Within DFT (r2SCAN), RuPdGaAl [Pmmm] is found to have a lattice parameter a of 3.078 Å, a cell length b of 4.204 Å and a lattice constant c of 4.227 Å.

Within DFT (r2SCAN), Rh substituting for Au in Au [Im-3m] (1 in 32) is found to have a lattice parameter a of 3.270 Å, a mean distance between the dopant and its 8 nearest neighbours of 2.803 Å and a volume change per atom of -0.740 %.

Within DFT (r2SCAN), Ru substituting for Rh (next to 8 Pt and 4 Rh) in Rh3Pt4Pd [C2/m] (1 in 12) is found to have a lattice parameter a of 5.482 Å, a cell length b of 5.478 Å, a lattice constant c of 8.260 Å, a mean distance between the dopant and its 12 nearest neighbours of 2.717 Å and a volume change per atom of -0.077 %.

Within DFT (r2SCAN), Cr substituting for Ti in HfZr2TiN4 [P-6m2] (1 in 4) (remark: doubtful: the cells may be in different spin or electronic states, so their differences needn't come from the stated change) is found to have a lattice parameter a of 3.111 Å, a lattice constant c of 10.80 Å, a mean distance between the dopant and its 6 nearest neighbours of 2.189 Å and a volume change per atom of -0.082 %.

C at the As position in Sb<sub>2</sub>AsS<sub>2</sub> [C2/m] (on 1 of 6 sublattice sites) was studied in r²SCAN+D3(BJ), where its lattice parameter a equals 10.77 Å, its cell length b equals 3.910 Å, its lattice constant c equals 12.52 Å, its mean distance between the dopant and its 3 nearest neighbours equals 2.072 Å and its volume change per atom equals -1.835 %.

Within DFT (r2SCAN), Si substituting for Sb in BaCdSbF [P4/nmm] (12.5% Si) is found to have a lattice parameter a of 4.574 Å, a lattice constant c of 9.855 Å, a mean distance between the dopant and its 4 nearest neighbours of 2.736 Å and a volume change per atom of -1.185 %.

Bi at the Se position in Sc<sub>4</sub>SeTe<sub>5</sub> [C2/m] (on 1 of 4 sublattice sites) was studied in DFT (r2SCAN), where its lattice parameter a equals 17.86 Å, its cell length b equals 4.081 Å, its lattice constant c equals 8.307 Å, its mean distance between the dopant and its 6 nearest neighbours equals 2.960 Å and its volume change per atom equals 1.227 %.

Within DFT (r2SCAN), Pd at the Pt position (site 1 of 3) in Ga<sub>3</sub>Pt<sub>4</sub>Ba<sub>2</sub>Sb [C222] (on 1 of 12 sublattice sites) is found to have a lattice parameter a of 6.501 Å, a cell length b of 6.544 Å, a lattice constant c of 10.23 Å, a mean distance between the dopant and its 4 nearest neighbours of 2.614 Å and a volume change per atom of 0.062 %.